LaRhPd (space group Imma) by r2SCAN => Fermi-level DOS projected onto La 5d orbitals (per eV per La atom) 0.52, Fermi-level DOS projected onto La 4f orbitals (per eV per La atom) 0.060, Fermi-level DOS projected onto Rh 4d orbitals (per eV per Rh atom) 0.55, Fermi-level DOS projected onto Pd 4d orbitals (per eV per Pd atom) 0.29
ZrTi2Al3 (space group Cmmm) by r2SCAN => Fermi-level DOS projected onto Zr 4d orbitals (per eV per Zr atom) 0.62, Fermi-level DOS projected onto Ti 3d orbitals (per eV per Ti atom) 0.77, Fermi-level DOS projected onto Al 3p orbitals (per eV per Al atom) 0.16
Mo2Ni8Pd (space group C2/m) by r2SCAN => Fermi-level DOS projected onto Mo 4d orbitals (per eV per Mo atom) 0.96, Fermi-level DOS projected onto Ni 3d orbitals (per eV per Ni atom) 1.02, Fermi-level DOS projected onto Pd 4d orbitals (per eV per Pd atom) 0.59
Ba2SrIr3O12 (space group Cm) by r2SCAN => Fermi-level DOS projected onto Ba 5d orbitals (per eV per Ba atom) 0.062, Fermi-level DOS projected onto Sr 4d orbitals (per eV per Sr atom) 0.040, Fermi-level DOS projected onto Ir 5d orbitals (per eV per Ir atom) 0.90, Fermi-level DOS projected onto O 2p orbitals (per eV per O atom) 0.27
TaW4Si10 (space group I4/mmm) by r2SCAN => Fermi-level DOS projected onto Ta 5d orbitals (per eV per Ta atom) 0.54, Fermi-level DOS projected onto W 5d orbitals (per eV per W atom) 0.25, Fermi-level DOS projected onto Si 3p orbitals (per eV per Si atom) 0.046
Y3RhPt2Zn2Sn (space group Amm2) by r2SCAN => Fermi-level DOS projected onto Y 4d orbitals (per eV per Y atom) 0.90, Fermi-level DOS projected onto Rh 4d orbitals (per eV per Rh atom) 0.50, Fermi-level DOS projected onto Pt 5d orbitals (per eV per Pt atom) 0.16, Fermi-level DOS projected onto Zn 3d orbitals (per eV per Zn atom) 0.009, Fermi-level DOS projected onto Sn 5s orbitals (per eV per Sn atom) 0.033, Fermi-level DOS projected onto Sn 5p orbitals (per eV per Sn atom) 0.60
Ca5Mg2Zn (space group Pbam) by r2SCAN => Fermi-level DOS projected onto Ca 3d orbitals (per eV per Ca atom) 0.79, Fermi-level DOS projected onto Zn 3d orbitals (per eV per Zn atom) 0.006
Sc3Au5 (space group P-62m) by r2SCAN => Fermi-level DOS projected onto Sc 3d orbitals (per eV per Sc atom) 0.90, Fermi-level DOS projected onto Au 5d orbitals (per eV per Au atom) 0.082
FePt5Sb (space group P4/mmm) by r2SCAN => Fermi-level DOS projected onto Fe 3d orbitals (per eV per Fe atom) 0.68, Fermi-level DOS projected onto Pt 5d orbitals (per eV per Pt atom) 0.21, Fermi-level DOS projected onto Sb 5s orbitals (per eV per Sb atom) 0.024, Fermi-level DOS projected onto Sb 5p orbitals (per eV per Sb atom) 0.11
ScFeRh4Ga2 (space group P4/mmm) by r2SCAN => Fermi-level DOS projected onto Sc 3d orbitals (per eV per Sc atom) 0.083, Fermi-level DOS projected onto Fe 3d orbitals (per eV per Fe atom) 0.40, Fermi-level DOS projected onto Rh 4d orbitals (per eV per Rh atom) 0.22, Fermi-level DOS projected onto Ga 4s orbitals (per eV per Ga atom) 0.006, Fermi-level DOS projected onto Ga 4p orbitals (per eV per Ga atom) 0.10
La2Rh3AuSn4 (space group P-4m2) by r2SCAN => Fermi-level DOS projected onto La 5d orbitals (per eV per La atom) 0.85, Fermi-level DOS projected onto La 4f orbitals (per eV per La atom) 0.10, Fermi-level DOS projected onto Rh 4d orbitals (per eV per Rh atom) 0.66, Fermi-level DOS projected onto Au 5d orbitals (per eV per Au atom) 0.13, Fermi-level DOS projected onto Sn 5s orbitals (per eV per Sn atom) 0.044, Fermi-level DOS projected onto Sn 5p orbitals (per eV per Sn atom) 0.48
Ti3AuC (space group P2_1/m) by r2SCAN => Fermi-level DOS projected onto Ti 3d orbitals (per eV per Ti atom) 0.85, Fermi-level DOS projected onto Au 5d orbitals (per eV per Au atom) 0.095, Fermi-level DOS projected onto C 2p orbitals (per eV per C atom) 0.063
CoPd6Cu3 (space group P21/m) by r2SCAN => Fermi-level DOS projected onto Co 3d orbitals (per eV per Co atom) 0.46, Fermi-level DOS projected onto Pd 4d orbitals (per eV per Pd atom) 0.47, Fermi-level DOS projected onto Cu 3d orbitals (per eV per Cu atom) 0.16
V5NiRh4 (space group Pmmm) by r2SCAN => Fermi-level DOS projected onto V 3d orbitals (per eV per V atom) 1.10, Fermi-level DOS projected onto Ni 3d orbitals (per eV per Ni atom) 0.70, Fermi-level DOS projected onto Rh 4d orbitals (per eV per Rh atom) 0.35
Sm2Ni2In (space group Cmmm) by r2SCAN => Fermi-level DOS projected onto Sm 5d orbitals (per eV per Sm atom) 0.55, Fermi-level DOS projected onto Ni 3d orbitals (per eV per Ni atom) 0.41, Fermi-level DOS projected onto In 5s orbitals (per eV per In atom) 0.045, Fermi-level DOS projected onto In 5p orbitals (per eV per In atom) 0.44
La5Y3Se8 (space group R-3m) by r2SCAN+rVV10 => Fermi-level DOS projected onto La 5d orbitals (per eV per La atom) 0.83, Fermi-level DOS projected onto La 4f orbitals (per eV per La atom) 0.22, Fermi-level DOS projected onto Y 4d orbitals (per eV per Y atom) 0.71, Fermi-level DOS projected onto Se 4p orbitals (per eV per Se atom) 0.070
Sr2MnPd4As3 (space group P-4m2) by r2SCAN => Fermi-level DOS projected onto Sr 4d orbitals (per eV per Sr atom) 0.35, Fermi-level DOS projected onto Mn 3d orbitals (per eV per Mn atom) 0.21, Fermi-level DOS projected onto Pd 4d orbitals (per eV per Pd atom) 0.37, Fermi-level DOS projected onto As 4s orbitals (per eV per As atom) 0.043, Fermi-level DOS projected onto As 4p orbitals (per eV per As atom) 0.53
Y6Rh2Sn (space group Immm) by r2SCAN => Fermi-level DOS projected onto Y 4d orbitals (per eV per Y atom) 0.72, Fermi-level DOS projected onto Rh 4d orbitals (per eV per Rh atom) 0.21, Fermi-level DOS projected onto Sn 5s orbitals (per eV per Sn atom) 0.021, Fermi-level DOS projected onto Sn 5p orbitals (per eV per Sn atom) 0.13
Ir3S4 (space group C2/m) by r2SCAN => Fermi-level DOS projected onto Ir 5d orbitals (per eV per Ir atom) 0.20, Fermi-level DOS projected onto S 3p orbitals (per eV per S atom) 0.11
NbIn (space group I4/mmm) by r2SCAN => Fermi-level DOS projected onto Nb 4d orbitals (per eV per Nb atom) 1.18, Fermi-level DOS projected onto In 5s orbitals (per eV per In atom) 0.022, Fermi-level DOS projected onto In 5p orbitals (per eV per In atom) 0.20
Mg2Co3Zn (space group R-3m) by r2SCAN => Fermi-level DOS projected onto Co 3d orbitals (per eV per Co atom) 0.65, Fermi-level DOS projected onto Zn 3d orbitals (per eV per Zn atom) 0.010
LuPtP (space group P-6m2) by r2SCAN => Fermi-level DOS projected onto Lu 5d orbitals (per eV per Lu atom) 0.46, Fermi-level DOS projected onto Lu 4f orbitals (per eV per Lu atom) 0.002, Fermi-level DOS projected onto Pt 5d orbitals (per eV per Pt atom) 0.18, Fermi-level DOS projected onto P 3p orbitals (per eV per P atom) 0.19
ScZr2Ag (space group Pmma) by r2SCAN => Fermi-level DOS projected onto Sc 3d orbitals (per eV per Sc atom) 0.98, Fermi-level DOS projected onto Zr 4d orbitals (per eV per Zr atom) 0.76, Fermi-level DOS projected onto Ag 4d orbitals (per eV per Ag atom) 0.072
LiAcAgGe2 (space group I-4m2) by r2SCAN => Fermi-level DOS projected onto Ac 6d orbitals (per eV per Ac atom) 0.41, Fermi-level DOS projected onto Ac 5f orbitals (per eV per Ac atom) 0.080, Fermi-level DOS projected onto Ag 4d orbitals (per eV per Ag atom) 0.056, Fermi-level DOS projected onto Ge 4s orbitals (per eV per Ge atom) 0.015, Fermi-level DOS projected onto Ge 4p orbitals (per eV per Ge atom) 0.33
Mg2Cu (space group Fddd) by r2SCAN => Fermi-level DOS projected onto Cu 3d orbitals (per eV per Cu atom) 0.058
MnCl3F4 (space group P-1) by r2SCAN+rVV10 => Fermi-level DOS projected onto Mn 3d orbitals (per eV per Mn atom) 0.25, Fermi-level DOS projected onto Cl 3p orbitals (per eV per Cl atom) 0.68, Fermi-level DOS projected onto F 2p orbitals (per eV per F atom) 0.027
YPd2Sn4 (space group Pnma) by r2SCAN => Fermi-level DOS projected onto Y 4d orbitals (per eV per Y atom) 0.56, Fermi-level DOS projected onto Pd 4d orbitals (per eV per Pd atom) 0.18, Fermi-level DOS projected onto Sn 5s orbitals (per eV per Sn atom) 0.090, Fermi-level DOS projected onto Sn 5p orbitals (per eV per Sn atom) 0.25
HoNiGa4 (space group Cmcm) by r2SCAN => Fermi-level DOS projected onto Ho 5d orbitals (per eV per Ho atom) 0.42, Fermi-level DOS projected onto Ni 3d orbitals (per eV per Ni atom) 0.30, Fermi-level DOS projected onto Ga 4s orbitals (per eV per Ga atom) 0.048, Fermi-level DOS projected onto Ga 4p orbitals (per eV per Ga atom) 0.19
FeCo6 (space group I4/mmm) by r2SCAN => Fermi-level DOS projected onto Fe 3d orbitals (per eV per Fe atom) 0.35, Fermi-level DOS projected onto Co 3d orbitals (per eV per Co atom) 0.77
Pd4AuGa (space group Cmmm) by r2SCAN => Fermi-level DOS projected onto Pd 4d orbitals (per eV per Pd atom) 0.35, Fermi-level DOS projected onto Au 5d orbitals (per eV per Au atom) 0.15, Fermi-level DOS projected onto Ga 4s orbitals (per eV per Ga atom) 0.11, Fermi-level DOS projected onto Ga 4p orbitals (per eV per Ga atom) 0.18
Pd3Bi2Te2 (space group C2/m) by r2SCAN => Fermi-level DOS projected onto Pd 4d orbitals (per eV per Pd atom) 0.14, Fermi-level DOS projected onto Bi 6s orbitals (per eV per Bi atom) 0.014, Fermi-level DOS projected onto Bi 6p orbitals (per eV per Bi atom) 0.40, Fermi-level DOS projected onto Te 5s orbitals (per eV per Te atom) 0.008, Fermi-level DOS projected onto Te 5p orbitals (per eV per Te atom) 0.26
CuInTiTe3 (space group Cmcm) by r2SCAN+rVV10 => Fermi-level DOS projected onto Cu 3d orbitals (per eV per Cu atom) 0.040, Fermi-level DOS projected onto In 5s orbitals (per eV per In atom) 0.060, Fermi-level DOS projected onto In 5p orbitals (per eV per In atom) 0.037, Fermi-level DOS projected onto Ti 3d orbitals (per eV per Ti atom) 0.46, Fermi-level DOS projected onto Te 5s orbitals (per eV per Te atom) 0.003, Fermi-level DOS projected onto Te 5p orbitals (per eV per Te atom) 0.094